DFT-r2SCAN run on Fr2LiGaF6 [P-3m1] finished: electron band mass = 0.43 m_e
r2SCAN+rVV10 run on ordered Hg0.5Cd0.5Se [Pmn2_1] finished: electron band mass = 0.04 m_e
r2SCAN+U+rVV10 run on TlSrCrCl6 [P-31c] finished: electron band mass = 4.30 m_e
r2SCAN+rVV10 run on Cs2PoO3 [P-3] finished: electron band mass = 1.20 m_e
r2SCAN+rVV10 run on Rb3Pr2YSe6 [C2/m] finished: electron band mass = 0.54 m_e
DFT-r2SCAN run on NaLiMgSi [F-43m] finished: electron band mass = 0.26 m_e
r2SCAN+rVV10 run on RbLaIn2Br6 [R3] finished: electron band mass = 35.00 m_e
r2SCAN+rVV10 run on C15H14FNO2 [C2] finished: electron band mass = 4.30 m_e
r2SCAN+rVV10 run on C20H14Br2 [P2_1/c] finished: electron band mass = 7.00 m_e
r2SCAN+U+rVV10 run on Pb2VCl6 [R-3] finished: electron band mass = 0.56 m_e
r2SCAN+rVV10 run on Y2CClF [P3m1] finished: electron band mass = 0.69 m_e
r2SCAN+U run on Sr6CoRu2O12 [C2/m] finished: electron band mass = 43.00 m_e
DFT-r2SCAN run on CdSO4 [Cmcm] finished: electron band mass = 0.45 m_e
r2SCAN+rVV10 run on K4SnSe4 [Pnma] finished: electron band mass = 0.41 m_e
r2SCAN+rVV10 run on C14H22 [P2_1/c] finished: electron band mass = 6.80 m_e
DFT-r2SCAN run on Cu2Mg3(AsO4)3 [C2/c] finished: electron band mass = 35.00 m_e